Calculated properties

## chalcopyrite AgGaS₂, Te substituting for Ag, 25% Te
LDA results
remark: doubtful: the moment doesn't fit the electron count, so bands are partly filled on this k-mesh
net spin magnetisation per cell: 0.771 Bohr magnetons
largest local magnetic moment (spin contribution): 0.217 Bohr magnetons